compound, system, theory, result
saddle point for the gas-phase Ta(OH)Br4 + H2O → Ta(OH)2Br3 + HBr protonolysis reaction, singlet PES, ωB97X-D3(BJ), Ta-Br distance (breaking bond) 2.93 Å; Ta-Br Mayer bond order (breaking bond) 0.41; H-O distance (breaking bond) 1.49 Å; H-O Mayer bond order (breaking bond) 0.19; Ta-O distance (forming bond) 2.01 Å; Ta-O Mayer bond order (forming bond) 0.89
an intermediate of the gas-phase protolysis Ta(NH2)Br4 + NH3 → Ta(NH2)2Br3 + HBr, "singlet, whose only reacting bonds are the old H-N and the new Ta-N", ωB97X-D3(BJ), Ta-Br distance (bond that the reaction breaks) 4.14 Å; Ta-Br Mayer bond order (bond that the reaction breaks) 0.08; H-N distance (bond that the reaction breaks) 1.06 Å; H-N Mayer bond order (bond that the reaction breaks) 0.84; Ta-N distance (bond that the reaction forms) 2.24 Å; Ta-N Mayer bond order (bond that the reaction forms) 0.57
the transition state of the gas-phase protolysis TaBr4F + HF → TaBr3F2 + HBr, singlet path, ωB97X-D3(BJ), Ta-Br distance (breaking bond) 2.75 Å; Ta-Br Mayer bond order (breaking bond) 0.54; H-F distance (breaking bond) 1.24 Å; H-F Mayer bond order (breaking bond) 0.34; Ta-F distance (forming bond) 2.07 Å; Ta-F Mayer bond order (forming bond) 0.58
pre-reactive complex in the gas-phase reaction of TaBr5 with CH3CH(CH3)OH forming Ta(CH3CH(CH3)O)Br4 and HBr, multiplicity: singlet, ωB97X-D3(BJ), Ta-Br distance (bond that the reaction breaks) 2.49 Å; Ta-Br Mayer bond order (bond that the reaction breaks) 1.05; H-O distance (bond that the reaction breaks) 0.97 Å; H-O Mayer bond order (bond that the reaction breaks) 0.92; Ta-O distance (bond that the reaction forms) 2.23 Å; Ta-O Mayer bond order (bond that the reaction forms) 0.39
intermediate complex on the reactant side of the transition state for the gas-phase insertion TaBr5 + SiHCl → Ta(SiHBrCl)Br4, multiplicity: singlet, ωB97X-D3(BJ), Ta-Br distance (bond that the reaction breaks) 2.65 Å; Ta-Br Mayer bond order (bond that the reaction breaks) 0.61; Ta-Si distance (bond that the reaction forms) 3.22 Å; Ta-Si Mayer bond order (bond that the reaction forms) 0.22; Si-Br distance (bond that the reaction forms) 2.46 Å; Si-Br Mayer bond order (bond that the reaction forms) 0.70